First-principles data

Within HSE, a F-for-O substitution (FO) in B2 La5 N4 O2 (#2) (1 of 4 replaced) is found to have an electronic density of states near the Fermi level (within about 0.4 eV) of 0.195 states/eV per atom. An Ag-for-Ir substitution (AgIr) (12-fold site) in Hf1 Ir3 Y2 (#123) (1 of 27 replaced) was studied in OFR2 (remark: doubtful), where its electronic density of states near the Fermi level (within about 0.4 eV) equals 0.466 states/eV per atom. A neutral As-on-Bi antisite in Pd5BiAs (P4/mmm) (28-atom cell) was studied in r2SCAN+SOC, where its electronic density of states near the Fermi level (within about 0.4 eV) equals 0.507 states/eV per atom. V substituting for Hf in HfAg3S4 (P-43m) (1 in 4) was studied in r2SCAN+SOC, where its electronic density of states near the Fermi level (within about 0.4 eV) equals 0.574 states/eV per atom. Within GGA-PBEsol, TaRuCoPt (Pmmm) is found to have an electronic density of states near the Fermi level (within about 0.4 eV) of 0.773 states/eV per atom. Within r²SCAN, Mo3 N2 (#166) is found to have an electronic density of states near the Fermi level (within about 0.4 eV) of 0.509 states/eV per atom. Y6Ru8BiSb (P2/m) was studied in r²SCAN, where its electronic density of states near the Fermi level (within about 0.4 eV) equals 0.561 states/eV per atom and its formation energy referenced to the R-3m phases of Y3Ru4Sb and Y3Ru4Bi equals 0.187 meV atom⁻¹. Within optB88-vdW, Mg4YCu2 (R-3m) is found to have an electronic density of states near the Fermi level (within about 0.4 eV) of 0.391 states/eV per atom. An In-for-Co substitution (InCo) in L21 Co2FeSi (1 of 16 replaced) was studied in HSE, where its electronic density of states near the Fermi level (within about 0.4 eV) equals 0.155 states/eV per atom, its spin polarization near EF equals 36.50 %, its net magnetic moment of the simulation cell (spin only) equals 48.36 μ_B and its largest atomic spin magnetic moment equals 3.371 μ_B. Within TPSS, Ge2 Zr1 (#180) is found to have an electronic density of states near the Fermi level (within about 0.4 eV) of 0.439 states/eV per atom. Within N12, a Nb-for-Ti substitution (NbTi) in Ga2 Pt1 Rh1 Ti2 (#187) (25% Nb substitution) is found to have an electronic density of states near the Fermi level (within about 0.4 eV) of 0.565 states/eV per atom. Within LDA, Al3 Fe1 Si2 Zr3 (#157) is found to have an electronic density of states near the Fermi level (within about 0.4 eV) of 0.656 states/eV per atom. A substitutional Fe impurity (FeNi) in hexagonal close-packed Ni (1 of 36 replaced) was studied in GGA-PBEsol, where its electronic density of states near the Fermi level (within about 0.4 eV) equals 1.523 states/eV per atom, its spin polarization near EF equals -69.88 %, its net magnetic moment of the simulation cell (spin only) equals 25.41 μ_B and its largest atomic spin magnetic moment equals 2.772 μ_B. LaYZnAl (F-43m) was studied in r²SCAN, where its electronic density of states near the Fermi level (within about 0.4 eV) equals 0.684 states/eV per atom. Rh1 Si3 U2 (#191) was studied in LDA, where its electronic density of states near the Fermi level (within about 0.4 eV) equals 1.988 states/eV per atom, its spin polarization near EF equals 48.84 % and its largest atomic spin magnetic moment equals 1.592 μ_B. Within BEEF-vdW, a neutral N self-interstitial (N_i) in As1 N2 S1 Zr4 (#187) (32-atom supercell) is found to have an electronic density of states near the Fermi level (within about 0.4 eV) of 0.392 states/eV per atom.